LiCr2H6 (P42/mnm) / r2SCAN meta-GGA / largest site-resolved magnetic moment: 2.44 Bohr magnetons / saturation magnetisation μ_0M_s: 0.00 T / E(lowest non-FM order) − E(FM): -10 meV per magnetic atom
GdHBr (R-3m) / r²SCAN+rVV10 / largest site-resolved magnetic moment: 6.90 Bohr magnetons / saturation magnetisation μ_0M_s: 0.00 T / absolute DOS spin polarization at EF: 0.0 % / E(lowest non-FM order) − E(FM): -30 meV per magnetic atom
CaFe2O4-type NaCr2O4 / r²SCAN+U / largest site-resolved magnetic moment: 2.19 Bohr magnetons / saturation magnetisation μ_0M_s: 0.85 T / absolute DOS spin polarization at EF: 100 % / E(lowest non-FM order) − E(FM): 13 meV per magnetic atom
CoZnGa3 (R-3m, #166) / r2SCAN meta-GGA / largest site-resolved magnetic moment: 0.77 Bohr magnetons / saturation magnetisation μ_0M_s: 0.13 T / absolute DOS spin polarization at EF: 12 % / E(lowest non-FM order) − E(FM): 31 meV per magnetic atom
TaMn4Ni (P4/mmm, #123) / r2SCAN meta-GGA / largest site-resolved magnetic moment: 3.74 Bohr magnetons / saturation magnetisation μ_0M_s: 0.00 T / absolute DOS spin polarization at EF: 0.0 % / E(lowest non-FM order) − E(FM): -143.9 meV per magnetic atom
BeMn3O4 (P-43m) / r2SCAN meta-GGA / largest site-resolved magnetic moment: 3.86 Bohr magnetons / saturation magnetisation μ_0M_s: 0.00 T / E(lowest non-FM order) − E(FM): -305 meV per magnetic atom
MnFe2TiS4 (P-42m) / r2SCAN meta-GGA / largest site-resolved magnetic moment: 4.08 Bohr magnetons / saturation magnetisation μ_0M_s: 0.00 T / E(lowest non-FM order) − E(FM): -11 meV per magnetic atom
Tl7V2O2Cl9 (Pmmm, #47) / r²SCAN+U+rVV10 (remark: the magnetic order is undecided) / largest site-resolved magnetic moment: 1.53 Bohr magnetons / saturation magnetisation μ_0M_s: 0.10 T / absolute DOS spin polarization at EF: 85 % / E(lowest non-FM order) − E(FM): 0.0 meV per magnetic atom